compound  case  functional  remark  smallest-magnitude principal value of the ²⁹Si hyperfine tensor [MHz]  ²⁹Si principal hyperfine coupling constant (intermediate in magnitude) [MHz]  largest-magnitude principal component of A(²⁹Si) [MHz]
diamond cubic Si  Al(Si)–V(Si) pair, charge -2, spin 1/2, about C2h symmetry, nucleus: Si with 4 Si at 2.35 to 2.36 Å, 3.97 Å from the atom with the most spin, mean of 4 alike  HSE  the isotropic part lacks core polarization  -5.46  -5.65  -11.7